r2SCAN+rVV10 run on UOI4 [I4/m] finished: volume = 36.7 Å³/atom
r²SCAN run on ReCoB [Pnma], no spin finished: formation energy = -0.22 eV/atom
r²SCAN run on CuCoSeCl [I212121] finished: largest atomic moment = 2.29 μB, magnetisation = 0.00 T, lead of parallel spins over the best other order = -72 meV per magnetic atom
r²SCAN run on PaTaO5 [Pma2] finished: formation energy = -3.48 eV/atom